Calculated properties

1. Ca/Nb co-substituted Pca2₁ HfO2 (Ca on 3.12% of cation sites, Nb on 6.25% of cation sites), stress-free, one quasi-random Hf29Nb2CaO64 cell, single domain, axis 1 the long one and 3 along the polarization as counted from fluorite: r2SCAN (remark: not checked against measurements) piezoelectric constant e33 -1.26 C/m², piezoelectric constant e31 -2.03 C/m², piezoelectric constant e32 -1.52 C/m², piezoelectric constant e15 -0.30 C/m², piezoelectric constant e24 0.69 C/m²